DFT results

Compound & Symmetry & Case & Theory & EA [eV] \\
\hline
CuH$_{2}$K & C2/m, No. 12 & (110) facet, 4.2 Å film & HISS & 1.39 \\
SrSiAs2 & I-42d & (110) surface, 10.1 Å film & DFT-r2SCAN & 2.96 \\
OSY & Cmce, No. 64 & (110) facet, 10.2 Å film & DFT-HSE06 & 1.96 \\
InNSr & P4/nmm, No. 129 & (100) facet, 3.8 Å film & vdW-DF2 & 1.69 \\